Simulation summary

1. tetragonal CoFeLaB2 (I-4m2): HSE06 Hill-averaged shear modulus GH 82.14 GPa, aggregate Young's modulus Y (VRH) 206.7 GPa, polycrystalline Poisson's ratio ν (Hill average) 0.258, longitudinal sound velocity vl (polycrystalline) 6.047 km/s, aggregate shear-wave velocity VS 3.454 km/s, ΘD (elastic) 482.5 K